Computed values

Compound & Symmetry & System & Method & Maximum phase-matched d_eff at 1064 nm [pm/V] & Phase-matched figure of merit d_eff²/n³ at 1064 nm [pm²/V²] & d_powder(1064 nm) [pm/V] & Maximum second-order NLO coefficient d with the second harmonic co-polarized with the 1064 nm pump [pm/V] \\
\hline
Cs2BeTiO4 & #216 & wavelength: 1064 & at 1064 nm, r2SCAN carried to HSE06's gap by Miller's rule & 0.00 & 0.00 & 3.00 & 4.10 \\